Compound; Symmetry; Theory; Occupied Ru d-band center [eV]
TaRuB; Pmma, orthorhombic; DFT-r2SCAN; -3.76